Computed values

hydroxylated α-cristobalite SiO2(101) (single silanols, 4.9 OH/nm²), band of the Si-O stretch of O bonded to Mo and Si (mixed with the rock of CH3 bonded to N; one mode per cell) at the reacting site after the step O-H* + Mo(NtBu)2(NMe2)2 → O-Mo(NtBu)2(NMe2)* + HNMe2, 1.6 nm² cell by rev-vdW-DF2 (remark: such values missed their lab check in r2SCAN+rVV10; the product may have lower forms) => vibrational frequency in the harmonic approximation 1029 cm-1